DFT results

crystal  symmetry  method  remark  result
PbS2  Pnnm  r2SCAN  without LO-TO splitting  highest optical phonon frequency at Γ 492 1/cm
indium gallium arsenide (In3Ga4As7)  R3m  PBEsol  -  bulk modulus K 61 GPa